formula & symmetry & system & theory & ΔE$_{f}$ [eV] \\
\hline
Ge3Si3N8 & P-6 & neutral Si vacancy, 42-atom cell, from the pure elements & PBEsol & 11.9 \\
Pb2AlNbO6 & Pm & neutral Nb-on-Pb antisite, 30-atom cell, from the pure elements & PET-OMat-S+D3(BJ) (machine-learned potential) & 1.0 \\
Ge$_{2}$InSbTe$_{5}$ & P3m1 & neutral O in an interstitial position, pure-element reservoirs, 36-atom supercell & rVV10 & -0.6 \\
MgCd$_{2}$Zn$_{3}$O$_{6}$ & Cm & neutral Cd-site vacancy (site 2 of 2), pure-element reservoirs, 36-atom supercell & r2SCAN & 5.2 \\